## fluorite-type plumbic oxide, 4.5 GPa
HSE06 results
DOS within ~0.2 eV of EF: 0.134 states/eV per atom

## trigonal Ti₃S₃Se₂Te (P3m1, no. 156), constrained to the Mo₃S₃Se₂Te lattice
PBEsol+DMFT results
maximum long-time d-shell magnetic moment in the paramagnetic phase: 0.260 Bohr magnetons
maximum instantaneous local moment of a d shell: 1.571 Bohr magnetons
mass enhancement factor: 1.136